First-principles data

## TlMnNa2F7 (Ima2, No. 46)
PBE+U results
net magnetic moment μ: 0.0 Bohr magnetons per atom

## SiC (Pmm2)
rev-vdW-DF2 results
unit-cell edge length a: 2.935 angstrom
b lattice parameter: 6.537 angstrom
unit-cell edge length c: 5.662 angstrom
density: 2.451 g cm⁻³
average nearest-neighbor distance: 1.725 angstrom
shortest Si nearest-neighbor distance: 1.769 angstrom
experiment: SiC (4H, P63mc): density 3.2 g/cm³

## L12 Fe3Pt (Pm-3m), +2% biaxial strain in the (001) plane, other dimensions held
EAM (force field) results
E(ε) − E(0): 9.277 meV per atom
mean biaxial stress (tension positive): 5.994 GPa

## ordered W0.5Mo0.5O3 (P4cc, No. 103), uniaxially strained by +1.5% along [001], zero transverse strain
DFT (PBEsol) results
remark: doubtful
electron band mass: 0.24 m0

## In4BN3As2 (R3m, No. 160)
PET-MAD-S 1.6 (machine-learned potential) results
lowest Γ-point phonon frequency excluding acoustic modes (imaginary reported as negative): -371.8 cm⁻¹

## GaBP2 (P-4m2, No. 115), pressurized to 5 GPa
DFT (PBEsol) results
volume change: -3.819 %

## ordered Cs0.8K0.2F (C2/m, No. 12)
SevenNet-l3i5 (machine-learned potential) results
atomic volume: 27 Å³/atom

## YLaO3 (P3m1, No. 156), (0001) biaxial strain, ε = -1.2%
DFT (PBE) results
strain component in the direction normal to (0001): 1.340 %